Computed values

AlB2-type hafnium diboride, (101̄1) face
functional: r2SCAN meta-GGA
adsorption energy of H by r2SCAN: -1.00 eV
adsorption energy of Cl by r2SCAN: -1.98 eV
adsorption energy of H less that of Cl by r2SCAN: 0.98 eV

Os₂Ir (Cmcm, no. 63)
functional: r2SCAN meta-GGA
adsorption energy of H by r2SCAN: -0.57 eV
adsorption energy of S by r2SCAN: -2.19 eV
adsorption energy of H less that of S by r2SCAN: 1.62 eV

Ti4NiC2 (I4/mmm), (110) surface, slab: large
functional: r2SCAN meta-GGA
adsorption energy of H by r2SCAN: -0.802 eV

HoZn₂ (Imma, no. 74), (011) face
functional: r2SCAN meta-GGA
adsorption energy of H by r2SCAN: -0.68 eV
adsorption energy of S by r2SCAN: -2.901 eV
adsorption energy of H less that of S by r2SCAN: 2.22 eV

Sr₂Ru₃O₈ (C2/m, no. 12), (100) face, slab: large
functional: r2SCAN meta-GGA
adsorption energy of H by r2SCAN: -0.33 eV

Hf₂MoTl (Fm3̄m, no. 225), (110) face, slab: large
functional: r2SCAN meta-GGA
adsorption energy of H by r2SCAN: -1.16 eV
adsorption energy of N by r2SCAN: -2.69 eV
adsorption energy of H less that of N by r2SCAN: 1.54 eV

MgHf₂ (I4/mmm, no. 139), (001) face
functional: r2SCAN meta-GGA
adsorption energy of H by r2SCAN: -0.89 eV
adsorption energy of N by r2SCAN: -4.18 eV
adsorption energy of H less that of N by r2SCAN: 3.29 eV

HfZrB4 (Pmmm)
functional: r2SCAN meta-GGA
adsorption energy of H by r2SCAN: -1.05 eV
adsorption energy of N by r2SCAN: -1.76 eV
adsorption energy of H less that of N by r2SCAN: 0.71 eV

Mn6ZnGeN2 (P4/mmm), (001) surface
functional: r2SCAN meta-GGA
adsorption energy of H by r2SCAN: -0.29 eV
adsorption energy of N by r2SCAN: -1.31 eV
adsorption energy of H less that of N by r2SCAN: 1.02 eV

Cu2Ag3Al (P-62m), (0001) surface, slab: large
functional: r2SCAN meta-GGA
adsorption energy of H by r2SCAN: -0.22 eV
adsorption energy of S by r2SCAN: -1.77 eV
adsorption energy of H less that of S by r2SCAN: 1.56 eV

ZrCuGeAs (P4/nmm, no. 129), (112) face
functional: r2SCAN meta-GGA
adsorption energy of H by r2SCAN: -0.73 eV
adsorption energy of Cl by r2SCAN: -1.94 eV
adsorption energy of H less that of Cl by r2SCAN: 1.21 eV

LaNi₂As₂ (P4/nmm, no. 129), (112) face, slab: large
functional: r2SCAN meta-GGA
adsorption energy of H by r2SCAN: -0.379 eV

Li3Ag2 (P4/mmm), (001) surface
functional: r2SCAN meta-GGA
adsorption energy of H by r2SCAN: -0.765 eV

BaPd₂O₄ (I4₁/a, no. 88), (211) face
functional: r2SCAN meta-GGA
adsorption energy of H by r2SCAN: -2.236 eV

Mg2IrGe (P63/mmc), (0001) surface
functional: r2SCAN meta-GGA
adsorption energy of H by r2SCAN: -0.317 eV

hcp cobalt metal (P6₃/mmc, no. 194), (0001) face
functional: r2SCAN meta-GGA
adsorption energy of H by r2SCAN: -0.59 eV
adsorption energy of S by r2SCAN: -1.901 eV
adsorption energy of H less that of S by r2SCAN: 1.31 eV

HfFeAl (Amm2), (100) surface
functional: r2SCAN meta-GGA
adsorption energy of H by r2SCAN: -0.77 eV
adsorption energy of N by r2SCAN: -1.97 eV
adsorption energy of H less that of N by r2SCAN: 1.196 eV

Sc3In (Pm-3m), (100) surface
functional: r2SCAN meta-GGA
adsorption energy of H by r2SCAN: -0.98 eV
adsorption energy of S by r2SCAN: -4.31 eV
adsorption energy of H less that of S by r2SCAN: 3.33 eV

Mg₇NiO₈ (P4/mmm, no. 123), (001) face
functional: r2SCAN meta-GGA
adsorption energy of H by r2SCAN: 1.28 eV

Ca₂Rh₃Si₅ (Ibam, no. 72), (101) face
functional: r2SCAN meta-GGA
adsorption energy of H by r2SCAN: -0.33 eV
adsorption energy of S by r2SCAN: -1.768 eV
adsorption energy of H less that of S by r2SCAN: 1.43 eV

cubic Laves phase HoRh₂, (311) face
functional: r2SCAN meta-GGA
adsorption energy of H by r2SCAN: -0.97 eV
adsorption energy of S by r2SCAN: -3.466 eV
adsorption energy of H less that of S by r2SCAN: 2.50 eV

Nb5S2 (I4/mmm), (001) surface
functional: r2SCAN meta-GGA
adsorption energy of H by r2SCAN: 0.43 eV

Ti₃Se₄ (C2/m, no. 12), (201̄) face
functional: r2SCAN meta-GGA
adsorption energy of H by r2SCAN: 0.48 eV

Nb5Se2S2 (C2/m), (001) surface
functional: r2SCAN meta-GGA
adsorption energy of H by r2SCAN: -0.17 eV
adsorption energy of Cl by r2SCAN: -1.70 eV
adsorption energy of H less that of Cl by r2SCAN: 1.53 eV

Hf₂CSb (P6₃/mmc, no. 194), (0001) face
functional: r2SCAN meta-GGA
adsorption energy of H by r2SCAN: -1.55 eV
adsorption energy of N by r2SCAN: -2.98 eV
adsorption energy of H less that of N by r2SCAN: 1.43 eV

Mo3Si4 (I4/mmm)
functional: r2SCAN meta-GGA
remark: −0.61 eV on another face
adsorption energy of H by r2SCAN: -0.34 eV

Ni₁₅O₁₆ (R3̄m, no. 166), (101̄4) face
functional: r2SCAN meta-GGA
adsorption energy of H by r2SCAN: -1.15 eV
adsorption energy of S by r2SCAN: 0.76 eV
adsorption energy of H less that of S by r2SCAN: -1.91 eV

BaAu₂ (P6/mmm, no. 191), (101̄1) face, slab: large
functional: r2SCAN meta-GGA
adsorption energy of H by r2SCAN: 0.092 eV

MoCrP2 (Pmn21), (011) surface, slab: large
functional: r2SCAN meta-GGA
adsorption energy of H by r2SCAN: -0.80 eV
adsorption energy of OH by r2SCAN: -1.282 eV
adsorption energy of H less that of OH by r2SCAN: 0.48 eV

V₂Al (Fmmm, no. 69), (010) face
functional: r2SCAN meta-GGA
adsorption energy of H by r2SCAN: -1.05 eV
adsorption energy of Cl by r2SCAN: -2.37 eV
adsorption energy of H less that of Cl by r2SCAN: 1.32 eV

RuPt₃ (P4/mmm, no. 123), (102) face, slab: large
functional: r2SCAN meta-GGA
adsorption energy of H by r2SCAN: -0.57 eV
adsorption energy of S by r2SCAN: -2.353 eV
adsorption energy of H less that of S by r2SCAN: 1.78 eV

LiTa₂N₃ (Immm, no. 71), (103) face
functional: r2SCAN meta-GGA
adsorption energy of H by r2SCAN: -0.12 eV